First-principles data

With r²SCAN+rVV10, we obtain for the reaction C2H5* + H2O → C2H6O + H* at a full inhibitor layer of iodoethane (bound by EtI → C2H5* + I*; 1.7 per nm²) on amorphous HfO2 with 6.7 OH per nm² (1.19 nm² cell) (remark: this method missed its lab check on layers' densities and losses; one patch of a glass that a learned potential made) a transition-state energy relative to the adsorbed state of 1.90 eV, a transition-state level, with the zero of energy at the separated reactants of 1.03 eV and a reaction energy to the adsorbed products, relative to the separated reactants of -0.87 eV.